Calculated properties

PdAl₂ (Fm3̄m, No. 225), Sb dopant on a Pd site, 1 of 16 replaced by hybrid DFT (HSE06) (remark: doubtful) => DOS within ~0.4 eV of EF 0.292 states/eV per atom
Ti4Cu3O12 (Im-3), neutral Cu vacancy, 38-atom cell, from the pure elements by hybrid DFT (HSE06) (remark: doubtful: it includes the strain energy of another functional's geometry) => energy of formation 3.24 eV
Ba₄SbS₂(110) slab (Cmcm, No. 63), 8.9 Å thick film by hybrid DFT (HSE06) (remark: doubtful: this k-mesh is coarse for a metal) => conduction band minimum below the vacuum level 1.78 eV
Ca₂FeMoO₆(010) slab (P2₁/c, No. 14), 5.5 Å thick film by hybrid DFT (HSE06) => conduction band minimum below the vacuum level 2.60 eV
In₃GaTe₂S₂ (Pm, No. 6) by rev-vdW-DF2 => ΔEf -0.38 eV per atom
Mg₄Sc₄Sn₄PN₁₁ (P1, No. 1), middle dopant pair by hybrid DFT (HSE06) => a-axis lattice constant 8.175 angstrom, lattice parameter b 8.180 angstrom, lattice parameter c 10.59 angstrom, d_min(P–P) 4.763 angstrom
La2Pd6B (P-3m1), (0001) surface, 10.6 Å film by DFT-PBEsol => E_vac − EF 3.80 eV
RhCuZn₆ (Pmm2, No. 25), neutral Cu vacancy defect, 32 atoms/cell by r²SCAN+SOC => DOS within ~0.4 eV of EF 0.298 states/eV per atom